HSE06 on r2SCAN+rVV10 geometries run on isolated slab with 8 metal-atom layers built from bulk P42/nmc HfO₂ in the (112) orientation, indices w.r.t. 3.6×3.6×5.2 Å cell, O swapped for 2 F on both sides, 1× per side per 36 Å² (remark: this method missed its lab check; it may have no barrier to the lower form; only metastable; the k-mesh can miss a band edge) finished: ionization energy from the bulk VBM averaged over both surfaces = 9.93 eV